DFT results

Crystal, Space group, Method, Remark, Formation energy referenced to the Cm phases of Ge3Sn3Si2 and C3Sn3Si2 [meV per atom]
Ge2CSn3Si2, Cm, TPSSh, doubtful: it includes the strain energy of another functional's geometry, 54.74
GeC2Sn3Si2, P1, DFT-PBEsol, -, 20.79